Simulation summary

According to r²SCAN on a learned potential's geometries, an extra N atom in amorphous Ta50N32O18 (mean over cells) (remark: an unconverged hop may be higher; exchange with the host's own atoms wasn't searched, and may be easier; a learned potential made the glass) has a mean elementary jump distance along the easiest system-spanning path of 1.4 angstrom.

According to r²SCAN on a learned potential's geometries, a single F atom inserted into amorphous Ta4N (average over simulation cells) (remark: a learned potential made the glass) has a mean elementary jump distance along the easiest system-spanning path of 1.6 angstrom.

According to r²SCAN on a learned potential's geometries, a single B atom inserted into amorphous TiN (average over simulation cells) (remark: an unconverged hop may be higher; a learned potential made the glass) has a mean elementary jump distance along the easiest system-spanning path of 1.1 angstrom.